{"formula": "BaCuO2", "sg": "Cmcm", "xc": "r2SCAN+U with independent particles and r2SCAN+U's gap, at long wavelengths", "IPA birefringence Δn(0) in the static limit": 0.212, "long-wavelength refractive index (IPA)": 2.19}